Q: What does LAK give for the Al_Pt⁰ defect in Mo₆PtAl (Pm3̄) (vs. pure elements, 32 atoms/cell) (remark: doubtful: it includes the strain energy of another functional's geometry)?
A: The formation energy is -0.2 eV.

Q: What does DFT-PBEsol give for Fe substituting for Mn (site 1 of 2) in Mn2CoNiP2 (P21/m) (25% Fe)?
A: The density of states within about 0.4 eV of the Fermi level is 0.648 states/eV per atom, the spin polarisation near the Fermi level is -44.25 %, the net spin moment of the cell is 8.907 μB and the largest spin moment on one atom is 2.296 μB.

Q: What does DFT-r2SCAN give for a 2D sheet of InS (P6₃/mmc) (1-layer slab) (remark: doubtful: it includes the strain energy of another functional's geometry)?
A: The formation energy is -0.7 eV per atom.

Q: What does DFT-r2SCAN give for a (0001)-oriented surface of Fe₃Ni₂ (R3̄m) (film thickness 12.1 Å)?
A: The density of states within about 0.2 eV of the Fermi level is 1.029 states/eV per atom, the spin polarisation near the Fermi level is -69.47 % and the largest spin moment on one atom is 3.207 μB.

Task: estimate the DFT-PBE result for a (001)-oriented film of In (approximately 12 Å thick, with Fe on the outermost In sites).
Answer: spin polarisation near the Fermi level -51.63 % and largest spin moment on one atom 2.360 μB

Q: What does GFN1-xTB (tight binding) give for Si₂CGe (P3m1)?
A: The density of states within about 0.4 eV of the Fermi level is 0.175 states/eV per atom.

Task: estimate the PET-OMAD-S (machine-learned potential) result for HfPt2SeS4Te (Cm) (remark: doubtful: it includes the strain energy of another functional's geometry).
Answer: energy of mixing from HfPt2Se5Te and HfPt2S5Te in the Cm structure -15.09 meV/atom

Task: estimate the DFT-r2SCAN result for NiAuSn8 (C222).
Answer: formation energy 0.0 eV per atom

Q: What does DFT-r2SCAN give for the Mg_Y defect in M-type YTaO₄ (sublattice concentration 1/4)?
A: The net spin moment of the cell is 1 μB and the largest spin moment on one atom is 0.156 μB.

Task: estimate the PET-OMAD-S (machine-learned potential) result for the (100) surface of Nb2CN (Imm2) (7.6 Å film).
Answer: surface energy 3.1 J/m²

Task: estimate the DFT-PBEsol result for the V_Te⁰ defect (next to 2 Bi and 1 Sb) in a sheet of BiSbSeTe₂ (simulation box of 20 atoms).
Answer: electron affinity 4.3 eV

Task: estimate the r2SCAN+D3(BJ) result for Al₅InGa₂Te₃Se₅ (Pm).
Answer: formation energy -0.6 eV per atom